An O atom (neighbours Zn at 1.90 Å (which has 5 O), Zn at 1.95 Å (4 O), Ga at 2.03 Å (6 O), In at 2.14 Å (6 O); 2.55 Å from the defect) at interstitial H (charge -1; as H on metal; nearest metals In at 1.8 Å, Zn at 2.0 Å, Zn at 2.5 Å, Ga at 3.2 Å and Zn at 3.2 Å) in amorphous InGaZnO4 (cooled at 270 K/ps) was studied in r²SCAN ΔSCF (remark: not checked against measurements; a learned potential made the glass; usually not the lowest form at this charge; includes a lasting rearrangement of the glass; without the cell's charged background, about 0.2 eV higher per unit of positive charge), where its core-level O 1s binding-energy shift (relative to its element's mean in the defect-free film) equals -0.83 eV.